DFT results

- the reaction CH3CH2OH* → CH3CH2O* + H* on Ru(0001) precovered with 1.3 cod per nm², 1.59 nm² cell, cod: 1,5-cyclooctadiene: r2SCAN+rVV10//rev-vdW-DF2 (remark: the same calculation in rev-vdW-DF2 missed its lab check on clean surfaces' barriers; it binds differently on the clean surface; the clean surface's cell may differ in width) transition-state energy relative to that on the clean surface, both referenced to the gas phase 0.03 eV
- reaction Ir(C2H4)2(acac)* → Ir(C2H4)(acac)* + C2H4* on Ir(211) precovered with 7.7 CO per nm², 1.82 nm² cell, acac: acetylacetonate: RPBE//rev-vdW-DF2 (remark: DFT didn't follow the whole path; the clean surface's value is doubtful; it binds differently on the clean surface) transition-state energy relative to that on the clean surface, both referenced to the gas phase 5.10 eV
- decomposition of adsorbed WOF₄ to adsorbed WOF₃ and adsorbed F on silicon-terminated tetragonal WSi₂(112) with 14.5 preadsorbed fluorine atoms per square nanometer, simulation cell of 1.24 nm² in the surface plane: optB88-vdW//rev-vdW-DF2 (remark: the same calculation in rev-vdW-DF2 missed its lab check on clean surfaces' barriers; the layer has a lower arrangement that the search missed; the surface itself rearranges; the layer rearranges into a higher form than its reference, and a lower one may exist; may include a further rebuilding of the surface; it binds differently on the clean surface; the clean surface's value is doubtful) transition-state energy relative to that on the clean surface, both referenced to the gas phase 1.95 eV
- the reaction Co(tmeda)Cl2* + Si* → Co(tmeda)Cl* + SiCl* on Si-terminated CoSi2(111) precovered with 16.1 Si per nm², 1.49 nm² cell, tmeda: tetramethylethylenediamine: optB88-vdW//rev-vdW-DF2 (remark: the same calculation in rev-vdW-DF2 missed its lab check on clean surfaces' barriers; the barrier may be too low, as DFT didn't follow the whole path; the clean surface was searched harder than the layer; only an estimate, as no saddle converged; a reactant or product has no intact minimum; it binds differently on the clean surface) transition-state energy relative to that on the clean surface, both referenced to the gas phase 1.17 eV